First-principles data

[GGA-PBEsol] ReIr3 (space group P63/mmc) (remark: without LO-TO splitting): highest phonon wavenumber at q = 0 (without LO–TO splitting) = 202 cm-1